{"formula": "ThRu2Ge2", "sg": "I4/mmm", "case": "+1.6% uniaxial strain along [110], other dimensions held", "xc": "r²SCAN", "density of states within about 0.2 eV of the Fermi level [states/eV per atom]": 0.436, "energy relative to the unstrained cell [meV/atom]": 4.300, "uniaxial stress, positive in tension [GPa]": 4.667}
{"formula": "lithium zinc titanium hydride Li2ZnTiH8", "sg": "P-1", "case": "+3% uniaxial deformation along [001], cell otherwise fixed", "xc": "GGA-PBEsol", "mean distance to the nearest neighbour [Å]": 1.751, "shortest distance from H to its first shell of neighbours [Å]": 1.571, "longest distance from H to its first shell of neighbours [Å]": 2.291}
{"formula": "platinum palladium nickel germanide PtPdNi2Ge4", "sg": "Pm", "case": "+2% equibiaxial strain in (001)", "xc": "r²SCAN", "energy relative to the unstrained cell [meV/atom]": 7.726, "mean in-plane stress, positive in tension [GPa]": 4.043}
{"formula": "scandium bismuth oxide ScBiO3", "sg": "R32", "xc": "HSE", "calculated smallest direct gap [eV]": 3.258}
{"formula": "TiSiO4", "sg": "F-43m", "xc": "GGA-PBE", "remark": "without LO-TO splitting", "top optical phonon [cm-1]": 1045}
{"formula": "HfZr2SiO8", "sg": "Amm2", "xc": "GGA-PBE", "remark": "doubtful", "hole mass (harmonic mean over directions) [m_e]": 2.527}
{"formula": "hafnium tin sulfide HfSnS4", "sg": "Cmmm", "case": "-0.8% equibiaxial strain in (001)", "xc": "GGA-PBE", "density of states within about 0.2 eV of the Fermi level [states/eV per atom]": 0.113, "energy relative to the unstrained cell [meV/atom]": 1.116, "mean in-plane stress, positive in tension [GPa]": -0.902}
{"formula": "tin oxide SnO2", "sg": "P3221", "xc": "GGA-PBE", "lowest optical phonon at the zone centre (negative if imaginary) [cm⁻¹]": 95.95}
{"formula": "TaSrSe2", "sg": "P-6m2", "xc": "r²SCAN", "volume [Å³/atom]": 26.5}
{"formula": "C14 TiFe2", "case": "-1% equibiaxial strain in (11-20)", "xc": "GGA-PBEsol", "strain normal to the (11-20) plane [%]": 0.980}
{"formula": "calcium selenide CaSe2", "sg": "I4/mmm", "xc": "GGA-PBE", "calculated smallest direct gap [eV]": 0.650}
{"formula": "HfZrTi4N6", "sg": "C2/m", "xc": "PW91", "density of states within about 0.4 eV of the Fermi level [states/eV per atom]": 0.421}
{"formula": "rubidium scandium titanium oxide RbScTi2O6", "sg": "I-42m", "xc": "r²SCAN", "lattice constant a [Å]": 5.380, "lattice constant c [Å]": 7.853, "density [g/cm³]": 4.707, "mean distance to the nearest neighbour [Å]": 2.066, "shortest distance from O to its first shell of neighbours [Å]": 1.963, "longest distance from O to its first shell of neighbours [Å]": 2.158}
{"formula": "GaBN2", "sg": "Pmm2", "xc": "TPSS", "calculated band gap [eV]": 2.30}
{"formula": "tantalum tungsten chromium nitride TaWCrN3", "sg": "P3m1", "xc": "MACE-MPA-0 (machine-learned potential)", "energy of formation [eV/atom]": -0.55}
{"formula": "calcium bismuth tantalum oxide Ca2BiTaO6", "sg": "Pmm2", "xc": "LDA", "hole mass (harmonic mean over directions) [m_e]": 1.220}